Compound	Space group	System	Theory	Result
monoclinic ordered ScPtGa<sub>1.5</sub>Al<sub>0.5</sub>	Cm	(010) surface plane, 10.5 Å film	r²SCAN+SOC	D(E) averaged from about 0.2 eV below to about 0.2 eV above E<sub>F</sub> 0.456 states/eV per atom
Ca2MgO3	Immm	(001) surface, 4.9 Å film	GW (G0W0 from PBEsol)	calculated E<sub>g</sub> 3.28 eV